DFT results

When zinc-blende InP in F-43m is calculated with GGA-PBE, the Voigt–Reuss–Hill shear modulus is 31.38 GPa, the VRH-averaged elastic modulus E is 80.10 GPa, the elastic modulus C11 is 87.07 GPa, the elastic modulus C12 is 45.90 GPa, the elastic modulus C44 is 41.63 GPa and the Hill-averaged Poisson ratio is 0.276. As measured, InP (F-43m) has a shear modulus of 34 GPa, a Young's modulus of 86 GPa, a C11 of 102 GPa (cubic, single crystal, 298 K), a C12 of 56 GPa, a C44 of 46 GPa (cubic ZnS structure) and a Poisson's ratio of 0.369 (zincblende, 300 K, stress and strain within {111} plane; derived from measured elastic constants, ultrasonic wave velocity).